crystal  symmetry  theory  result
melilite-type BeCa2Si2O7  -  HSE06  theoretical band-gap energy 6.89 eV
NiYRbS3  P21/m, #11  r2SCAN+rVV10  electron mass parallel to the b-axis 0.51 m_0; electron mass 13° off the ab-plane normal 6.2 m_0; electron effective mass in a direction tilted 13 degrees from the a axis 26 m_0